Computed values

Formula  Symmetry  System  Functional  Result
Co2MnAl  Fm-3m  -  G₀W₀@PBEsol  inelastic lifetime τ of 2 eV electrons from PBEsol-based G0W0 3.8 fs; PBEsol+G₀W₀ inelastic mean free path (IMFP) of 2 eV electrons 1.5 nm; PBEsol+G₀W₀ inelastic mean free path (IMFP) of 5 eV electrons 1.2 nm; quasihole lifetime at 2 eV from one-shot GW on top of PBEsol 2.7 fs; hole IMFP at 2 eV from PBEsol-based G0W0 0.5 nm; majority-to-minority electron IMFP ratio λ↑/λ↓ at 2 eV from G₀W₀ with a PBEsol starting point 8.1
L21 MnCo2Si  -  -  G₀W₀@PBEsol  inelastic lifetime τ of 2 eV electrons from PBEsol-based G0W0 4.0 fs; PBEsol+G₀W₀ inelastic mean free path (IMFP) of 2 eV electrons 1.8 nm; PBEsol+G₀W₀ inelastic mean free path (IMFP) of 5 eV electrons 1.2 nm; quasihole lifetime at 2 eV from one-shot GW on top of PBEsol 6.6 fs; hole IMFP at 2 eV from PBEsol-based G0W0 1.1 nm; majority-to-minority electron IMFP ratio λ↑/λ↓ at 2 eV from G₀W₀ with a PBEsol starting point 6.1
Fe3NiP2  Pmc21  -  G₀W₀@PBEsol  inelastic lifetime τ of 2 eV electrons from PBEsol-based G0W0 3.5 fs; PBEsol+G₀W₀ inelastic mean free path (IMFP) of 2 eV electrons 1.0 nm; PBEsol+G₀W₀ inelastic mean free path (IMFP) of 5 eV electrons 0.9 nm; quasihole lifetime at 2 eV from one-shot GW on top of PBEsol 2.4 fs; hole IMFP at 2 eV from PBEsol-based G0W0 0.2 nm; majority-to-minority electron IMFP ratio λ↑/λ↓ at 2 eV from G₀W₀ with a PBEsol starting point 3.2
In3MgSr4  R-3m  start: PBEsol  G₀W₀@PBEsol  inelastic lifetime τ of 2 eV electrons from PBEsol-based G0W0 5.0 fs; PBEsol+G₀W₀ inelastic mean free path (IMFP) of 2 eV electrons 1.5 nm; quasihole lifetime at 2 eV from one-shot GW on top of PBEsol 2.4 fs; hole IMFP at 2 eV from PBEsol-based G0W0 1.3 nm; PBEsol+G₀W₀ inelastic mean free path (IMFP) of 5 eV electrons 0.6 nm
Co20Mn3B6  Fm-3m  -  G₀W₀@PBEsol  inelastic lifetime τ of 2 eV electrons from PBEsol-based G0W0 3.1 fs; PBEsol+G₀W₀ inelastic mean free path (IMFP) of 2 eV electrons 0.5 nm; PBEsol+G₀W₀ inelastic mean free path (IMFP) of 5 eV electrons 0.6 nm; quasihole lifetime at 2 eV from one-shot GW on top of PBEsol 2.2 fs; hole IMFP at 2 eV from PBEsol-based G0W0 0.2 nm; majority-to-minority electron IMFP ratio λ↑/λ↓ at 2 eV from G₀W₀ with a PBEsol starting point 7.1
rock-salt scandium arsenide  -  start: PBEsol  G₀W₀@PBEsol  inelastic lifetime τ of 2 eV electrons from PBEsol-based G0W0 17.2 fs; PBEsol+G₀W₀ inelastic mean free path (IMFP) of 2 eV electrons 8.3 nm; quasihole lifetime at 2 eV from one-shot GW on top of PBEsol 13.2 fs; hole IMFP at 2 eV from PBEsol-based G0W0 5.5 nm; PBEsol+G₀W₀ inelastic mean free path (IMFP) of 5 eV electrons 1.6 nm
Rh2CoAl  Fm-3m  -  G₀W₀@PBEsol  inelastic lifetime τ of 2 eV electrons from PBEsol-based G0W0 3.4 fs; PBEsol+G₀W₀ inelastic mean free path (IMFP) of 2 eV electrons 3.4 nm; PBEsol+G₀W₀ inelastic mean free path (IMFP) of 5 eV electrons 1.9 nm; quasihole lifetime at 2 eV from one-shot GW on top of PBEsol 2.8 fs; hole IMFP at 2 eV from PBEsol-based G0W0 0.7 nm; majority-to-minority electron IMFP ratio λ↑/λ↓ at 2 eV from G₀W₀ with a PBEsol starting point 5.4
Hf3GeC2  P63/mmc  start: PBEsol  G₀W₀@PBEsol  inelastic lifetime τ of 2 eV electrons from PBEsol-based G0W0 10.7 fs; PBEsol+G₀W₀ inelastic mean free path (IMFP) of 2 eV electrons 5.1 nm; quasihole lifetime at 2 eV from one-shot GW on top of PBEsol 17.3 fs; hole IMFP at 2 eV from PBEsol-based G0W0 5.69 nm; PBEsol+G₀W₀ inelastic mean free path (IMFP) of 5 eV electrons 0.9 nm
Ru3Co  P63/mmc  start: PBEsol  G₀W₀@PBEsol  inelastic lifetime τ of 2 eV electrons from PBEsol-based G0W0 4.5 fs; PBEsol+G₀W₀ inelastic mean free path (IMFP) of 2 eV electrons 2.28 nm; quasihole lifetime at 2 eV from one-shot GW on top of PBEsol 5.4 fs; hole IMFP at 2 eV from PBEsol-based G0W0 1.4 nm; PBEsol+G₀W₀ inelastic mean free path (IMFP) of 5 eV electrons 1.8 nm
Ga8CoLu2  P4/mmm  start: PBEsol  G₀W₀@PBEsol  inelastic lifetime τ of 2 eV electrons from PBEsol-based G0W0 12.7 fs; PBEsol+G₀W₀ inelastic mean free path (IMFP) of 2 eV electrons 7.8 nm; quasihole lifetime at 2 eV from one-shot GW on top of PBEsol 5.8 fs; hole IMFP at 2 eV from PBEsol-based G0W0 2.0 nm; PBEsol+G₀W₀ inelastic mean free path (IMFP) of 5 eV electrons 1.5 nm
Pt3Co  Pm-3m  -  G₀W₀@PBEsol  inelastic lifetime τ of 2 eV electrons from PBEsol-based G0W0 3.1 fs; PBEsol+G₀W₀ inelastic mean free path (IMFP) of 2 eV electrons 2.7 nm; PBEsol+G₀W₀ inelastic mean free path (IMFP) of 5 eV electrons 2.0 nm; quasihole lifetime at 2 eV from one-shot GW on top of PBEsol 2.2 fs; hole IMFP at 2 eV from PBEsol-based G0W0 0.8 nm; majority-to-minority electron IMFP ratio λ↑/λ↓ at 2 eV from G₀W₀ with a PBEsol starting point 3.6
MoW3  Fm-3m  start: PBEsol  G₀W₀@PBEsol  inelastic lifetime τ of 2 eV electrons from PBEsol-based G0W0 13.0 fs; PBEsol+G₀W₀ inelastic mean free path (IMFP) of 2 eV electrons 6.8 nm; quasihole lifetime at 2 eV from one-shot GW on top of PBEsol 15.2 fs; hole IMFP at 2 eV from PBEsol-based G0W0 7.9 nm; PBEsol+G₀W₀ inelastic mean free path (IMFP) of 5 eV electrons 1.8 nm